We ran HSE06 on the Hf₄VGa₃ (100) surface in I4/mcm (thickness t = 10.4 Å) (remark: doubtful: it includes the strain energy of another functional's geometry) and found that its surface energy γ is 1.98 J m⁻².
We ran MACE-MPA-0 (machine-learned potential) on the (110) surface of ZrV4Ru5 in P4/mmm (4.2 Å film) and found that its surface energy γ is 2.08 J m⁻².
We ran r²SCAN on the rocksalt strontium sulfide (110) surface (thickness t = 8.4 Å) and found that its surface energy γ is 0.90 J m⁻².
When the Cu₃AsTe₄ (110) surface in Pmn2₁ (thickness t = 10.9 Å) is calculated with HISS (remark: doubtful: it includes the strain energy of another functional's geometry), the surface energy γ is 0.41 J m⁻².
We ran r²SCAN on the CaBe₂P₂ (101̄1) surface in P3̄m1 (thickness t = 8.7 Å) and found that its surface energy γ is 0.52 J m⁻².
When the (100) surface of Zn6S5Te in C2 (5.8 Å film) is calculated with PET-OMAD-S (machine-learned potential), the surface energy γ is 0.52 J m⁻².
We ran BEEF-vdW on the (001) surface of Pd2B in Pnnm (4.7 Å film) (remark: doubtful: it includes the strain energy of another functional's geometry) and found that its surface energy γ is 1.85 J m⁻².
When the Hg₂NbF₆ (101̄0) surface in P3̄1m (thickness t = 13.0 Å) is calculated with HSE06 (remark: doubtful: it includes the strain energy of another functional's geometry), the surface energy γ is 0.08 J m⁻².
When the LaYAg₂ (110) surface in P4/mmm (thickness t = 7.7 Å) is calculated with SCAN+rVV10 (remark: doubtful: it includes the strain energy of another functional's geometry), the surface energy γ is 1.08 J m⁻².
We ran r²SCAN on the (10-10) surface of CmCl3 in P63/m (12.7 Å film) and found that its surface energy γ is 0.15 J m⁻².
When the Zr₃Nb₂N₅ (100) surface in C2/m (thickness t = 13.8 Å) is calculated with HSE06 (remark: doubtful: it includes the strain energy of another functional's geometry), the surface energy γ is 2.56 J m⁻².
We ran PET-OMat-S (machine-learned potential) on the YRhAu₂ (100) surface in I4/mmm (thickness t = 8.0 Å) and found that its surface energy γ is 1.40 J m⁻².
We ran HSE06 on the Ni₂AgCuAl₆ (112̄0) surface in P3m1 (thickness t = 4.1 Å) (remark: doubtful: it includes the strain energy of another functional's geometry) and found that its surface energy γ is 1.34 J m⁻².
We ran r²SCAN on the (100) surface of MgCd2O3 in Cmc21 (15.8 Å film) and found that its surface energy γ is 1.03 J m⁻².
When the Ba₂Y₂Bi₂S (100) surface in I4/mmm (thickness t = 7.7 Å) is calculated with HSE12s (remark: doubtful: it includes the strain energy of another functional's geometry), the surface energy γ is 0.56 J m⁻².
We ran PET-MAD-S 1.6 (machine-learned potential) on the (100) surface of In3AsSb2 in C2/m (9.1 Å film) and found that its surface energy γ is 0.29 J m⁻².
When the NbCoGe (112̄0) surface in P6₃mc (thickness t = 8.0 Å) is calculated with LDA (remark: doubtful: it includes the strain energy of another functional's geometry), the surface energy γ is 2.83 J m⁻².
We ran PBEsol on the TlCdAsBr₆ (112̄0) surface in P312 (thickness t = 13.9 Å) and found that its surface energy γ is 0.12 J m⁻².
When the CoNi₂Zn (100) surface in I4/mmm (thickness t = 5.3 Å) is calculated with r2SCAN+rVV10, the surface energy γ is 2.31 J m⁻².
When the RhPdO₂ delafossite (101̄0) surface (thickness t = 3.5 Å) is calculated with MS-PBEl (remark: doubtful: it includes the strain energy of another functional's geometry), the surface energy γ is 1.23 J m⁻².
When the LaRh₂Zn₅ (010) surface in Immm (thickness t = 3.7 Å) is calculated with PBEsol, the surface energy γ is 1.14 J m⁻².
We ran HISS+SOC on the TaRh₂Zn (100) surface in I4/mmm (thickness t = 8.1 Å) (remark: doubtful: it includes the strain energy of another functional's geometry) and found that its surface energy γ is 2.69 J m⁻².
We ran HSE06 on the Sc₅RhGa₄ (110) surface in P4/mmm (thickness t = 7.0 Å) (remark: doubtful: it includes the strain energy of another functional's geometry) and found that its surface energy γ is 1.35 J m⁻².
We ran EAM (force field) on the (10-11) surface of W6Ni7 in R-3m (4.0 Å film) and found that its surface energy γ is 2.70 J m⁻².
When the (100) surface of Rh4Co in C2/m (11.4 Å film) is calculated with r²SCAN (remark: doubtful: it includes the strain energy of another functional's geometry), the surface energy γ is 2.63 J m⁻².
We ran LDA on the (100) surface of Ta2Mo in P4/nmm (8.0 Å film) (remark: doubtful: it includes the strain energy of another functional's geometry) and found that its surface energy γ is 3.47 J m⁻².
When the YCuS₂ (112̄0) surface in P3m1 (thickness t = 3.9 Å) is calculated with vdW-DF-cx (remark: doubtful: it includes the strain energy of another functional's geometry), the surface energy γ is 0.83 J m⁻².
We ran mBEEF on the Li₂TlCl₃ (010) surface in Immm (thickness t = 12.8 Å) (remark: doubtful: it includes the strain energy of another functional's geometry) and found that its surface energy γ is 0.13 J m⁻².
When the Ti₃Ni₃Ge₂Si (101̄0) surface in P6̄2m (thickness t = 5.3 Å) is calculated with PBEsol, the surface energy γ is 2.55 J m⁻².
We ran TM on the HfPd₂Au (110) surface in P4/mmm (thickness t = 12.1 Å) (remark: doubtful: it includes the strain energy of another functional's geometry) and found that its surface energy γ is 1.70 J m⁻².
When the Ru₄Rh₃ (0001) surface in P6₃/m (thickness t = 8.5 Å) is calculated with LDA (remark: doubtful: it includes the strain energy of another functional's geometry), the surface energy γ is 3.11 J m⁻².
When the Zr₅TaZn₄ (110) surface in P4/mmm (thickness t = 4.7 Å) is calculated with HSE06 (remark: doubtful: it includes the strain energy of another functional's geometry), the surface energy γ is 1.84 J m⁻².